Simulation summary

Task: estimate the HSE06 hybrid DFT result for a (100) slab of tetragonal SnGeSi4 in I-4m2 (4.0 Å film, hydrogen-capped).
Answer: calculated band gap 2.21 eV

Task: estimate the r2SCAN meta-GGA result for P substituting for N (4-fold site) in monoclinic SrHf2N3 in C2/m (1 in 15).
Answer: DOS near E_F (about ±0.4 eV) 0.261 states/eV per atom

Q: What does SOGGA11 give for Ga substituting for Hg (site 2 of 2) in tetragonal ordered Cd0.25Hg0.75Te in P-4m2 (1 in 12)?
A: The ΔE_sub is 0.49 eV.

Q: What does MS-PBEl give for the (101) surface of Zr5Al3 in I4/mcm (12.0 Å film)?
A: The DOS near E_F (about ±0.2 eV) is 1.205 states/eV per atom.

Q: What does HSE06 hybrid DFT give for SmTiGe in I4/mmm?
A: The net magnetization is 2.35 μB/atom.

Q: What does vdW-DF2 give for orthorhombic ordered Mg0.25Cd0.625Hg0.125S in Fmm2?
A: The average volume per atom is 27.0 Å^3/atom.

Q: What does r2SCAN+D3(BJ) give for Zn substituting for Ge (6-fold site) in orthorhombic CaGe2O5 (1 in 8)?
A: The total spin moment m_s of the cell is 2 Bohr magnetons and the maximum spin magnetic moment on a single atom is 0.403 Bohr magnetons.

Task: estimate the r2SCAN+SOC result for a (10-10) slab of hexagonal Nb2IrAl3 in P6_3/mmc (13.4 Å film).
Answer: DOS near E_F (about ±0.2 eV) 0.463 states/eV per atom

Q: What does r2SCAN-L give for a (001) slab of tetragonal Ra2GeO4 in I4/mmm (13.3 Å film)?
A: The electron affinity (EA) is 0.69 eV.

Task: estimate the MS-B86bl result for a neutral interstitial H atom in orthorhombic In7P3As4 in Imm2 (28-atom cell, from the pure elements) (remark: doubtful: it includes the strain energy of another functional's geometry).
Answer: ΔE_f 1.63 eV

Q: What does MS-PBEl give for Bi substituting for Ni in L12 PtNi3 (1 in 24) (remark: doubtful)?
A: The total spin moment m_s of the cell is 20.71 Bohr magnetons.

Task: estimate the r2SCAN meta-GGA result for trigonal ordered Ta0.5Nb1.5IrAl3 in P3m1.
Answer: average volume per atom 15.4 Å^3/atom

Q: What does DFT-LDA give for Se substituting for P (site 3 of 3) in monoclinic Al7N4P3 in Cm (1 in 6)?
A: The calculated energy of the lowest unoccupied state relative to the highest occupied state is 0.000 eV.

Q: What does r2SCAN+rVV10 give for Ru substituting for Ta in 1T-TaS2 in P-3m1 (25% Ru)?
A: The DOS near E_F (about ±0.4 eV) is 0.285 states/eV per atom.

Task: estimate the HSE12s result for a (010) slab of monoclinic TiAlNb2C4 in C2/m (4.6 Å film) (remark: doubtful: it includes the strain energy of another functional's geometry).
Answer: surface energy 3.72 J m⁻²

Q: What does mBEEF give for a neutral Te-on-Nb antisite defect in 2H-NbTe2 (24-atom cell)?
A: The DOS near E_F (about ±0.4 eV) is 0.587 states/eV per atom.

Task: estimate the DFT (PBEsol) result for monoclinic ordered Cs0.5Rb0.5NaZnS2 in C2.
Answer: ΔH_f -1.03 eV/atom

Q: What does DFT (PBEsol) give for SrCaNiZn in R3m?
A: The DOS near E_F (about ±0.2 eV) is 0.647 states/eV per atom, the Voigt–Reuss–Hill shear modulus is 10.95 GPa, the VRH Young's modulus is 28.98 GPa, the elastic stiffness constant C11 is 59.72 GPa, the elastic stiffness constant C12 is 31.89 GPa and the elastic stiffness constant C13 is 13.35 GPa.

Task: estimate the r2SCAN+SOC result for C substituting for N (site 2 of 2) in gamma-Nb4N3 in I4/mmm (1 in 15).
Answer: DOS near E_F (about ±0.4 eV) 0.394 states/eV per atom

Q: What does PET-OMat-S (machine-learned potential) give for monoclinic In3Se2S2 in C2/m?
A: The average volume per atom is 24.9 Å^3/atom.

Q: What does rVV10 give for a neutral Cl monovacancy in monoclinic ordered AlTeCl0.5Br0.5 in Cm (36-atom cell)?
A: The total spin moment m_s of the cell is 1 Bohr magnetons and the maximum spin magnetic moment on a single atom is 0.314 Bohr magnetons.

Q: What does r2SCAN meta-GGA give for a neutral Ba monovacancy (site 2 of 2) in trigonal Ba3NbCr2O9 in P-3m1 (30-atom cell) (remark: doubtful)?
A: The DOS near E_F (about ±0.4 eV) is 0.325 states/eV per atom and the spin polarisation in the vicinity of the Fermi level is -25.05 %.

Q: What does DFT-LDA give for a (10-10) slab of trigonal PdNi5 in P-3m1 (8.8 Å film)?
A: The DOS near E_F (about ±0.2 eV) is 1.784 states/eV per atom, the spin polarisation in the vicinity of the Fermi level is -74.98 % and the maximum spin magnetic moment on a single atom is 0.796 Bohr magnetons.

Q: What does PBEsol+D3(BJ) give for a neutral Ga-on-Al antisite defect in rhombohedral ordered In0.5Ga0.5AlO3 in R-3 (40-atom cell)?
A: The calculated largest E_g near the Fermi energy is 3.075 eV and the calculated energy of the lowest unoccupied state relative to the highest occupied state is 3.075 eV.